First-principles data

compound	symmetry	functional	ΔEf [eV per atom]
LaMgAl2	I41/amd, tetragonal	DFT-r2SCAN	-0.38
Sc4Os3Ga5	Amm2, orthorhombic	DFT-r2SCAN	-0.59
Cs2RbGdI6	P31c, trigonal	DFT-PBE	-1.53
TmBS3	P63/m, hexagonal	DFT-r2SCAN	-1.33